Computed values

YB4 (space group P4/mbm), Se substituting for B (site 2 of 3), 1 in 32; DFT (PBE); electronic density of states near the Fermi level (within about 0.4 eV) 0.133 states/eV per atom
cubic Li₂PdIn (space group F-43m, cubic); vdW-DF-C09 (remark: doubtful); electronic density of states near the Fermi level (within about 0.4 eV) 0.370 states/eV per atom
tetragonal Al (space group I4/mmm, tetragonal), silver on a lattice site, 1 out of 36; DFT (r2SCAN); electronic density of states near the Fermi level (within about 0.4 eV) 0.364 states/eV per atom
β-AuSe; PBE+D3(BJ); electronic density of states near the Fermi level (within about 0.4 eV) 0.192 states/eV per atom
PdNiGeSi (space group Pmc21); DFT (PBEsol); electronic density of states near the Fermi level (within about 0.4 eV) 0.287 states/eV per atom
tetragonal Bi₂Pd, neutral bismuth vacancy, -1.2% biaxial strain in the (001) plane, 27-atom supercell; rev-vdW-DF2; electronic density of states near the Fermi level (within about 0.4 eV) 0.402 states/eV per atom
trigonal HfSeTe (space group P3m1, trigonal); DFT-LDA; electronic density of states near the Fermi level (within about 0.4 eV) 0.235 states/eV per atom
diamond-cubic Ge (space group Fd-3m, cubic); optB86b-vdW; electronic density of states near the Fermi level (within about 0.4 eV) 0.035 states/eV per atom
orthorhombic Hf₈Zr₄Al₃Ga (space group Fmm2, orthorhombic); DFT (r2SCAN); electronic density of states near the Fermi level (within about 0.4 eV) 0.857 states/eV per atom; alloy formation enthalpy from the Pmm2 parent compounds Hf₂ZrAl and Hf₂ZrGa 0.654 meV per atom
NiAs-type NiBi (space group P63/mmc), Pb substituting for Bi, 1 in 16; LAK; electronic density of states near the Fermi level (within about 0.4 eV) 0.568 states/eV per atom
orthorhombic MgCdSn₂Se₄ (space group Cmmm, orthorhombic); DFT (PBE); electronic density of states near the Fermi level (within about 0.4 eV) 0.158 states/eV per atom
MnP-type NiSi (space group Pnma), Ge substituting for Si, 25% Ge; DFT (PBE); electronic density of states near the Fermi level (within about 0.4 eV) 0.282 states/eV per atom
hexagonal Ta₂W₃N₅ (space group P-6m2, hexagonal), carbon at the nitrogen position (next to 6 Ta), doped with 6.67% carbon; rev-vdW-DF2; electronic density of states near the Fermi level (within about 0.4 eV) 0.374 states/eV per atom
hexagonal Hf₆NiSb₂ (space group P-62m, hexagonal), bismuth at the antimony position, doped with 25% bismuth; DFT (PBEsol); electronic density of states near the Fermi level (within about 0.4 eV) 0.627 states/eV per atom
rhombohedral CuZnSe₂ (space group R3m, rhombohedral); DFT (PBEsol); electronic density of states near the Fermi level (within about 0.4 eV) 0.478 states/eV per atom
orthorhombic ZrNb₂N₃ (space group Amm2, orthorhombic); DFT (PBEsol); electronic density of states near the Fermi level (within about 0.4 eV) 0.383 states/eV per atom